* (100)-oriented Sr4CaS5 surface (I4/mmm), 8.4 Å thick layer: mBEEF ionization energy 4.60 eV
* (100)-oriented Cd2OSe surface (Cmc21), 7.5 Å thick layer: LDA electron affinity 4.81 eV
* WNiRu3 (Cm): PET-OMat-S (machine-learned potential) shear modulus (Hill average) 125.7 GPa, Young's modulus (Hill average) 326.5 GPa, highest zone-centre vibration of the computed cell 215.7 cm⁻¹, energy of mixing from WNi4 and WRu4 in the I4/m structure 27.93 meV/atom, Poisson's ratio (Hill average) 0.298, longitudinal speed of sound in a polycrystal 5.756 km/s
* YPdAl (Pnma), (001) surface, 7.7 Å film: r2SCAN+D3(BJ)-ATM surface energy 1.68 J/m2